Task: estimate the transition-state theory on r2SCAN+rVV10 result for the reaction O-Pd(acac)* + HCOOH → O-Pd(O2CH)* + Hacac (co-reactant's ligand exchange; following O-H* + Pd(acac)2 → O-Pd(acac)* + Hacac; the grafted Pd is bonded to one O and one OH of the surface) on α-cristobalite SiO2(101) with a single-silanol density of 4.9 nm⁻² (1.63 nm² surface cell) (remark: this method missed its lab check on barriers; the products lie above the transition state).
Answer: log_10 r for barrier crossing from the gas phase (r in s⁻¹ per unoccupied site, p = 1 Torr, T = 200 °C) -2.7, log_10 r for barrier crossing from the gas phase (r in s⁻¹ per unoccupied site, p = 1 Torr, T = 300 °C) -2.1, log_10 r for barrier crossing from the gas phase (r in s⁻¹ per unoccupied site, p = 1 Torr, T = 400 °C) -1.6, lg(k/s⁻¹) for passage over the barrier from the adsorbed state at 100 °C -4.0, lg(k/s⁻¹) for passage over the barrier from the adsorbed state at 200 °C -0.4 and lg(k/s⁻¹) for passage over the barrier from the adsorbed state at 300 °C 1.9

Q: What does transition-state theory on HSE06-D3(BJ)//r2SCAN+rVV10 give for the reaction GeH3SiH3(g) → GeH2SiH3* + H* (dissociative adsorption) at two bonded surface atoms (bare Ge and bare Ge) on otherwise H-covered Ge(110) (1.36 nm² cell) (remark: r2SCAN+rVV10 missed its lab check on barriers)?
A: The lg(r/s⁻¹) per free surface site, gas → TS, 1 Torr, 300 °C is 0.3, the lg(r/s⁻¹) per free surface site, gas → TS, 1 Torr, 400 °C is 0.5, the lg(r/s⁻¹) per free surface site, gas → TS, 1 Torr, 500 °C is 0.7, the common logarithm of the rate constant in s⁻¹ for the adsorbed reactant to cross the barrier at 300 °C is 6.3, the common logarithm of the rate constant in s⁻¹ for the adsorbed reactant to cross the barrier at 400 °C is 7.2 and the common logarithm of the rate constant in s⁻¹ for the adsorbed reactant to cross the barrier at 500 °C is 7.9.

Task: estimate the transition-state theory on HSE06-D3(BJ)//r2SCAN+rVV10 result for the reaction O-H* + Si2H6 → O-SiH3* + SiH4 (first ligand exchange) on hydroxylated m-HfO2(-111) slab carrying 2.3 terminal OH and 2.3 bridging OH groups per square nanometre (1.31 nm² surface cell) (remark: r2SCAN+rVV10 missed its lab check on barriers).
Answer: log_10 r for barrier crossing from the gas phase (r in s⁻¹ per unoccupied site, p = 1 Torr, T = 100 °C) 1.5, log_10 r for barrier crossing from the gas phase (r in s⁻¹ per unoccupied site, p = 1 Torr, T = 200 °C) 1.4, log_10 r for barrier crossing from the gas phase (r in s⁻¹ per unoccupied site, p = 1 Torr, T = 300 °C) 1.3, log_10 r for barrier crossing from the gas phase (r in s⁻¹ per unoccupied site, p = 1 Torr, T = 400 °C) 1.2, lg(k/s⁻¹) for passage over the barrier from the adsorbed state at 100 °C 2.0 and lg(k/s⁻¹) for passage over the barrier from the adsorbed state at 200 °C 4.1